First-principles data

orthorhombic Cu₂Pt₃Ti (Cmmm)
functional: r²SCAN
elastic stiffness constant C11: 303 GPa
elastic stiffness constant C12: 174 GPa
elastic stiffness constant C13: 182 GPa
elastic stiffness constant C22: 315 GPa
elastic stiffness constant C23: 183 GPa
elastic stiffness constant C33: 294 GPa

monoclinic GePtS₃ (C2/m)
functional: r2SCAN+rVV10
elastic stiffness constant C44: 17.0 GPa
elastic stiffness constant C55: 7.4 GPa
elastic stiffness constant C66: 5.3 GPa
elastic stiffness constant C15: -1.4 GPa
elastic stiffness constant C25: 0.9 GPa
elastic stiffness constant C35: 4.1 GPa

orthorhombic Mo₂Ta₃W₃ (Immm)
functional: r²SCAN
elastic stiffness constant C44: 133 GPa
elastic stiffness constant C55: 109 GPa
elastic stiffness constant C66: 80.8 GPa

hexagonal BeHfSi (P6₃/mmc)
functional: r²SCAN
elastic stiffness constant C11: 328 GPa
elastic stiffness constant C12: 76.0 GPa
elastic stiffness constant C13: 79.2 GPa
elastic stiffness constant C33: 261 GPa
elastic stiffness constant C44: 143 GPa

triclinic O₁₂TiV₇ (P1)
functional: r2SCAN+U
elastic stiffness constant C24: 7.4 GPa
elastic stiffness constant C25: 5.3 GPa
elastic stiffness constant C26: -0.3 GPa
elastic stiffness constant C34: -8.1 GPa
elastic stiffness constant C35: -3.8 GPa
elastic stiffness constant C36: -2.8 GPa

monazite-type yttrium phosphate
functional: r²SCAN
elastic stiffness constant C11: 254 GPa
elastic stiffness constant C12: 71.1 GPa
elastic stiffness constant C13: 96.6 GPa
elastic stiffness constant C22: 248 GPa
elastic stiffness constant C23: 96.1 GPa
elastic stiffness constant C33: 204 GPa

orthorhombic BiBr₄La₃O₄ (Pmm2)
functional: r2SCAN+rVV10
elastic stiffness constant C44: 34.5 GPa
elastic stiffness constant C55: 34.8 GPa
elastic stiffness constant C66: 56.7 GPa

trigonal Ba₃Bi₂InO₉ (P3̄m1)
functional: r²SCAN
elastic stiffness constant C11: 225 GPa
elastic stiffness constant C12: 77.1 GPa
elastic stiffness constant C13: 83.6 GPa
elastic stiffness constant C33: 220 GPa
elastic stiffness constant C44: 79.9 GPa
elastic stiffness constant C14: -8.4 GPa

monoclinic C₁₂H₈CoN₄ (C2/c)
functional: r2SCAN+rVV10
elastic stiffness constant C44: 6.9 GPa
elastic stiffness constant C55: 8.9 GPa
elastic stiffness constant C66: 3.2 GPa
elastic stiffness constant C15: -19.1 GPa
elastic stiffness constant C25: -1.5 GPa
elastic stiffness constant C35: -0.5 GPa

triclinic Ag₂F₅ (P1̄)
functional: r²SCAN
elastic stiffness constant C24: -3.1 GPa
elastic stiffness constant C25: -0.6 GPa
elastic stiffness constant C26: 0.6 GPa
elastic stiffness constant C34: -1.2 GPa
elastic stiffness constant C35: 4.0 GPa
elastic stiffness constant C36: 9.3 GPa

TiTaCAs (P63mc)
functional: r²SCAN
elastic stiffness constant C11: 353 GPa
elastic stiffness constant C12: 110 GPa
elastic stiffness constant C13: 138 GPa
elastic stiffness constant C33: 381 GPa
elastic stiffness constant C44: 181 GPa

CaCuF6 (P-1)
functional: r²SCAN
elastic stiffness constant C11: 88.2 GPa
elastic stiffness constant C12: 25.8 GPa
elastic stiffness constant C13: 31.8 GPa
elastic stiffness constant C22: 70.9 GPa
elastic stiffness constant C23: 42.6 GPa
elastic stiffness constant C33: 81.3 GPa